Computed values

- Na/Nb co-doped CaTiO3 perovskite (2 Na replacing Ca and 2 Nb replacing Ti per 8 f.u.), one special quasirandom structure, stress-free geometry, space group P1, pseudocubic a ≤ b ≤ c, mechanically clamped single domain at 0 K: r²SCAN+rVV10 with PBEsol's Born charges and ε∞ (remark: this method missed its lab check; the perovskite cell's tilts and polarity may come from its cation order; the cell is polar, so this may be a frozen ferroelectric's response; its force constants are noisier than usual; r2SCAN+rVV10 overestimates undoped CaTiO3's permittivity) induced polarization P_ind (1 MV/cm, E ∥ a, softer sense) 11.94 μC/cm2, energy storage density (ESD) at 1 MV/cm in the softer of the ±a directions 5.18 J/cm³